Computed values

Calculations on Co4 Mo1 Nb5 (space group P4/mmm) (ε$_{biax}$ = -1.5% in the (001) plane) with PET-OMat-S (machine-learned potential) (remark: doubtful: it relaxed to a cell whose proportions differ from the given one's by over 8%) yield a mean atomic volume of 15 Å^3/atom.